DFT results

Ta₂NbW₅(100) slab [I4/mmm], 11.3 Å film
functional: HSE06
remark: doubtful
density of electronic states g(E) within roughly 0.2 eV on either side of the Fermi level: 0.498 states/eV per atom

TaH2 [Fm-3m], (111) surface, 5.2 Å film
functional: LDA
density of electronic states g(E) within roughly 0.2 eV on either side of the Fermi level: 0.551 states/eV per atom

SrPt₂In₂(010) slab [C2/m], 8.8 Å film
functional: HSE06
density of electronic states g(E) within roughly 0.2 eV on either side of the Fermi level: 0.452 states/eV per atom

Sc₂ZrPd(110) slab [P4/mmm], 7.0 Å film
functional: HSE06
density of electronic states g(E) within roughly 0.2 eV on either side of the Fermi level: 0.955 states/eV per atom

Nb4InC2Bi [P-6m2], (11-20) surface, 4.9 Å film
functional: HSE06
density of electronic states g(E) within roughly 0.2 eV on either side of the Fermi level: 0.435 states/eV per atom

NdAuSb₂ [P4/nmm]
functional: BEEF-vdW
density of electronic states g(E) within roughly 0.2 eV on either side of the Fermi level: 1.022 states/eV per atom
spin polarization near EF: 59.82 %
largest local magnetic moment (spin contribution): 3.096 μ_B

hcp tin(101̄0) slab [P6₃/mmc], 11.7 Å film
functional: PBEsol
remark: doubtful
density of electronic states g(E) within roughly 0.2 eV on either side of the Fermi level: 0.517 states/eV per atom

WAs₂ (tungsten diarsenide) [Cmc2₁], (010) facet, 17.6 Å film
functional: LDA
density of electronic states g(E) within roughly 0.2 eV on either side of the Fermi level: 0.367 states/eV per atom

VNi, (110) film, about 9 Å thick ({100} on the underlying cubic axes), with Co for the outermost Ni
functional: r²SCAN
density of electronic states g(E) within roughly 0.2 eV on either side of the Fermi level: 1.211 states/eV per atom

La₃Cu(100) slab [Imm2], 7.2 Å film
functional: PBEsol
density of electronic states g(E) within roughly 0.2 eV on either side of the Fermi level: 1.296 states/eV per atom

Pt₅Al(100) slab [C2/m], 11.5 Å film
functional: LDA
density of electronic states g(E) within roughly 0.2 eV on either side of the Fermi level: 0.830 states/eV per atom

Mn₃Ge₂(101̄1) slab [R3̄m], 12.6 Å film
functional: r²SCAN
density of electronic states g(E) within roughly 0.2 eV on either side of the Fermi level: 0.536 states/eV per atom
spin polarization near EF: -14.52 %
largest local magnetic moment (spin contribution): 3.998 μ_B

MgRh₄Zn₃(112̄0) slab [R3̄m], 6.4 Å film
functional: HSE06
density of electronic states g(E) within roughly 0.2 eV on either side of the Fermi level: 0.470 states/eV per atom

Ti3WRu2 [P4/mmm]
functional: optB86b-vdW
density of electronic states g(E) within roughly 0.2 eV on either side of the Fermi level: 0.588 states/eV per atom

LaPd2Sb2 [P4/nmm], (100) surface, 4.6 Å film
functional: r²SCAN
density of electronic states g(E) within roughly 0.2 eV on either side of the Fermi level: 0.515 states/eV per atom

FePtNi, (100) film, about 8 Å thick (on the ordered crystal's own axes), with Co for the outermost Fe
functional: HSE06
density of electronic states g(E) within roughly 0.2 eV on either side of the Fermi level: 0.269 states/eV per atom
spin polarization near EF: -17.41 %
largest local magnetic moment (spin contribution): 3.516 μ_B

HfPd2Si2 [I4/mmm], (100) surface, 3.9 Å film
functional: PBEsol
density of electronic states g(E) within roughly 0.2 eV on either side of the Fermi level: 0.455 states/eV per atom

Ba2Sc2Sb2P [I4/mmm], (100) surface, 9.8 Å film
functional: PBEsol
density of electronic states g(E) within roughly 0.2 eV on either side of the Fermi level: 0.857 states/eV per atom

DyTlSe₂(112̄0) slab [R3̄m], 4.1 Å film
functional: PBEsol
density of electronic states g(E) within roughly 0.2 eV on either side of the Fermi level: 1.789 states/eV per atom
spin polarization near EF: -98.38 %
largest local magnetic moment (spin contribution): 4.799 μ_B

InBi (indium bismuthide) [P4/nmm], (101) facet, 6.9 Å film
functional: vdW-DF3-opt1
remark: doubtful
density of electronic states g(E) within roughly 0.2 eV on either side of the Fermi level: 0.182 states/eV per atom

LaRhPF [P4/nmm]
functional: PBEsol
density of electronic states g(E) within roughly 0.2 eV on either side of the Fermi level: 0.364 states/eV per atom

VRh₂Pt(100) slab [Ama2], 8.6 Å film
functional: HISS
density of electronic states g(E) within roughly 0.2 eV on either side of the Fermi level: 0.547 states/eV per atom

CeO (cerium monoxide) [Fm3̄m], (001) facet, 12.3 Å film
functional: HSE03
density of electronic states g(E) within roughly 0.2 eV on either side of the Fermi level: 0.705 states/eV per atom

CrRh [P4/mmm], (110) surface, 7.4 Å film
functional: r²SCAN
density of electronic states g(E) within roughly 0.2 eV on either side of the Fermi level: 1.152 states/eV per atom
spin polarization near EF: 55.82 %
largest local magnetic moment (spin contribution): 3.655 μ_B

FeAlGe(001) slab [P4/nmm], 16.4 Å film
functional: PBEsol
density of electronic states g(E) within roughly 0.2 eV on either side of the Fermi level: 0.610 states/eV per atom

Zr₂Rh₂Ag(100) slab [P4/mbm], 3.7 Å film
functional: PBEsol
remark: doubtful
density of electronic states g(E) within roughly 0.2 eV on either side of the Fermi level: 0.801 states/eV per atom

PoSe₃(001) slab [Im3̄m], 17.6 Å film
functional: HSE12s
density of electronic states g(E) within roughly 0.2 eV on either side of the Fermi level: 0.481 states/eV per atom

NbW2 [Cmmm], (010) surface, 13.5 Å film
functional: HSE06
density of electronic states g(E) within roughly 0.2 eV on either side of the Fermi level: 0.526 states/eV per atom

Ti₂RuNi₂Al₅(101) slab [P4/mmm], 5.7 Å film
functional: HISS
density of electronic states g(E) within roughly 0.2 eV on either side of the Fermi level: 0.368 states/eV per atom

Cr₂CoB₂(101) slab [P4/mbm], 6.5 Å film
functional: PBEsol
remark: doubtful
density of electronic states g(E) within roughly 0.2 eV on either side of the Fermi level: 1.020 states/eV per atom
spin polarization near EF: 12.91 %
largest local magnetic moment (spin contribution): 1.963 μ_B

Pd₇InGe₂(100) slab [I4/mmm], 6.0 Å film
functional: HSE06
remark: doubtful
density of electronic states g(E) within roughly 0.2 eV on either side of the Fermi level: 0.270 states/eV per atom

Ca₆Zn₅Ga(010) slab [Cmmm], 7.6 Å film
functional: vdW-DF
remark: doubtful
density of electronic states g(E) within roughly 0.2 eV on either side of the Fermi level: 0.780 states/eV per atom